Simulation summary

Calculations on CrAlF6 (chromium aluminum fluoride) [No. 123] (120° spin spiral) with DFT-PBEsol yield a net magnetic moment of 0.00 μB per atom.
With DFT-r2SCAN, we obtain for YMn2B2 (yttrium manganese boride) [No. 139] a net magnetic moment of 0.81 μB per atom.
Calculations on isoferroplatinum (FePt3) (uniaxially strained by +0.8% along [111]) with DFT-PBEsol (remark: not the ground state) yield a net magnetic moment of 1.07 μB per atom. In experiments on unstrained FePt3 (disordered, Fm-3m), the saturation moment per atom is 1 μB (disordered by plastic deformation, 24.9 at.% Fe).
Calculations on Ca2Co2CuO5 (calcium cobalt copper oxide) [No. 38] ((001)-plane biaxial strain: +2%, cell clamped out of plane) with DFT-PBEsol yield a net magnetic moment of 0.39 μB per atom.
With DFT-PBEsol, we obtain for the Co-Ga compound Co3Ga [No. 221] (biaxial ε∥ = +1%, (001) plane) a net magnetic moment of 0.98 μB per atom.
Calculations on the Mn-Fe-Pt-Ni compound MnFePtNi [No. 99] with rSCAN (remark: not the ground state) yield a net magnetic moment of 2.11 μB per atom.
Calculations on Br2FeI2Li [No. 5] with rSCAN yield a net magnetic moment of 0.00 μB per atom.
Calculations on CaCuTiH6 [F-43m] with DFT-PBEsol yield a net magnetic moment of 0.12 μB per atom.
With DFT (LDA), we obtain for the Fe-Zn compound Fe3Zn [No. 225] a net magnetic moment of 1.63 μB per atom.
Calculations on the Co-Pt-Ni compound Co2Pt2Ni3 [No. 12] with DFT-HSE06 (remark: doubtful: it relaxed to a cell whose proportions differ from the given one's by over 8%) yield a net magnetic moment of 1.07 μB per atom.
With DFT-r2SCAN, we obtain for Co3Al2Si [P-3m1] a net magnetic moment of 0.25 μB per atom.
Calculations on the Zn-Ni compound ZnNi5 [No. 65] (keeping the MgNi5 lattice) with DFT-HSE06 yield a net magnetic moment of 0.60 μB per atom.
Calculations on F6GeK2Mn [No. 148] (all spins aligned parallel) with DFT (LDA) yield a net magnetic moment of 0.50 μB per atom.
Calculations on Fe5CoSi2 [P-4m2] with DFT-PBEsol yield a net magnetic moment of 1.15 μB per atom.
Calculations on Li3NpS4 (lithium neptunium sulfide) [No. 69] with DFT-HSE06 yield a net magnetic moment of 0.25 μB per atom.
Calculations on the Fe-Pd-Zn compound FePd9Zn2 [No. 123] with MS-B86bl yield a net magnetic moment of 0.37 μB per atom.
With LDA+SOC, we obtain for Fe2Ni9As (iron nickel arsenide) [No. 123] (P = 5 GPa) a net magnetic moment of 0.80 μB per atom.
With DFT (LDA), we obtain for Nb3NiO8 (niobium nickel oxide) [No. 8] a net magnetic moment of 0.15 μB per atom.
Calculations on NaTi2Cl6 [P-31m] with DFT (LDA) yield a net magnetic moment of 0.33 μB per atom.
With DFT-r2SCAN, we obtain for FeZnZr2O6 (iron zinc zirconium oxide) [No. 146] a net magnetic moment of 0.40 μB per atom.
With DFT-r2SCAN, we obtain for the Sr-Co-Ni compound SrCoNi4 [No. 187] a net magnetic moment of 0.65 μB per atom.
With MVS, we obtain for Sr2LaRuO6 (strontium lanthanum ruthenium oxide) [No. 123] a net magnetic moment of 0.30 μB per atom.
Calculations on Mn3Ge (manganese germanide) [No. 221] (+3% [001] uniaxial strain, lateral dimensions fixed) with DFT-r2SCAN yield a net magnetic moment of 2.35 μB per atom. In the lab, unstrained Mn3Ge (D0_22, I4/mmm) shows a saturation moment per atom of 0.23 μB (298 K, composition Mn3.4Ge).
Calculations on ZrCo2P2 (zirconium cobalt phosphide) [No. 139] with WC yield a net magnetic moment of 0.19 μB per atom.
Calculations on K2FeRuO6 (potassium iron ruthenium oxide) [No. 160] with DFT-PBEsol yield a net magnetic moment of 0.13 μB per atom.
With BEEF-vdW, we obtain for Co3Ni2AgIn2 [R3m] a net magnetic moment of 0.61 μB per atom.
With MVS, we obtain for MgVF6 (magnesium vanadium fluoride) [No. 139] a net magnetic moment of 0.12 μB per atom.
Calculations on the Nb-Cu-Co-Al compound NbCu2CoAl2 [No. 51] (keeping the NbRu2CoAl2 lattice) with DFT-PBEsol yield a net magnetic moment of 0.05 μB per atom.
With DFT-r2SCAN, we obtain for Cr4Fe2PtNi3 [P4mm] (remark: doubtful: it relaxed to a cell whose proportions differ from the given one's by over 8%) a net magnetic moment of 1.09 μB per atom.
Calculations on VNi2Te6 (vanadium nickel telluride) [No. 12] (P = 3 GPa) with rVV10 yield a net magnetic moment of 0.19 μB per atom.
Calculations on C2MnO6Pb [No. 166] with DFT-PBEsol yield a net magnetic moment of 0.50 μB per atom.
Calculations on TiInF6 (titanium indium fluoride) [No. 148] with DFT-r2SCAN yield a net magnetic moment of 0.12 μB per atom.